compound; system; theory; remark; out-of-plane polarization in the film's middle as a share of the bulk's [%]
ferroelectric o-phase (Pca21) ZrO2 (001) layer between two grounded Ti-terminated TiN (111) contacts; 8 cation planes thick, rock-salt TiN strained to fit the film, abrupt single-domain model, polarization counted from cubic fluorite, with 1/2 O removed and 1/2 N added for each outermost cation at its top interface, polarized toward the top interface; r2SCAN+rVV10; "not checked against measurements; a band edge is near the Fermi level in r2SCAN+rVV10, so carriers may spill into the film"; 83
shorted FeCAP made of (001)-oriented Pca21 ZrO2 and W(110) electrodes; 8 cation planes thick, bcc W strained to fit the film, abrupt single-domain model, polarization counted from cubic fluorite, with 1/2 F added for each outermost cation at its top interface, polarized away from the top interface; r2SCAN+rVV10; not checked against measurements; 111
parallel-plate capacitor of wurtzite-type Al0.67Sc0.33N(0001) with both W(110) plates grounded; 8 cation planes thick, ordered alloy with zigzag chains of the rarer cation, bcc W strained to fit the film, abrupt single-domain model, with 1/3 N removed for each outermost cation at its top interface, polarized toward the top interface; r2SCAN+rVV10; not checked against measurements; 101
ferroelectric o-phase (Pca21) Hf0.5Zr0.5O2 (001) layer between two grounded Ti-terminated TiN (111) contacts; 8 cation planes thick, ordered alloy, rock-salt TiN strained to fit the film, single domain, polarization counted from cubic fluorite, with Si in place of all the outermost cations at its top interface, polarized away from the top interface; r2SCAN+rVV10; "not checked against measurements; an interface reacted; the film became distorted at an interface"; 79